First-principles data

amorphous ternary oxide containing indium and gallium in a mole ratio of 3 to 1, In atom (neighbours O at 2.11, 2.13, 2.24, 2.43, 2.63 and 2.63 Å; nearest metal Ga at 2.96 Å; 1.92 Å from the defect) with the most spin in its sphere at an O vacancy (charge +1; the missing O was bonded to 3 In and 1 Ga; nearest metals Ga at 1.7 Å, In at 1.9 Å, In at 2.4 Å, In at 3.2 Å and Ga at 3.4 Å) by r²SCAN (remark: not checked against measurements; a learned potential made the glass; it may ionize in a larger cell; this method's Ga and In couplings were 30 to 70% too small in two measured radicals; the isotropic part lacks core polarization; this form is never the stable one in HSE06) -> ¹¹⁵In isotropic hyperfine coupling constant 2789 MHz, ¹¹⁵In hyperfine interaction along the principal axis of weakest coupling 2729 MHz, intermediate-magnitude principal value of the ¹¹⁵In hyperfine tensor 2732 MHz, largest-magnitude principal value of the ¹¹⁵In hyperfine tensor 2907 MHz
OH-covered Si-terminated C54-TiSi₂(111), simulation cell of 1.36 nm² in the surface plane by optB88-vdW//rev-vdW-DF2 (remark: not checked against measurements; the surface itself rearranges; at best metastable in rev-vdW-DF2; may be far too high, as forms that rebuild the surface were set aside) -> mean reaction energy per adsorbate for forming the adlayer from H₂O(g) and H₂(g), at 15.4 nm⁻² -1.15 eV, mean reaction energy per adsorbate for forming the adlayer from H₂O(g) and H₂(g), at 17.6 nm⁻² -1.07 eV
the gas-phase dissociative ionization e⁻ + GaMe3(C2H4) → GaMe3 + C2H4⁺ + 2 e⁻ by r2SCAN-D4//ωB97X-D3(BJ) (remark: not checked against measurements) -> 0 K thermochemical limit for the reaction 10.42 eV
WSi2, step along [3-31] on the (110) surface, C11b structure, unreconstructed, one layer high, from the vicinal (2 1 -3) surface with terraces 3.4 Å wide by GGA-PBEsol -> drop in ledge energy per repeat length on geometry optimization 217 meV, broken-bond count per step-edge repeat length (terrace contribution subtracted, neighbour cut-off 3.13 Å) 6, repeat distance along the step 7.84 Å, height difference between adjacent terraces 2.27 Å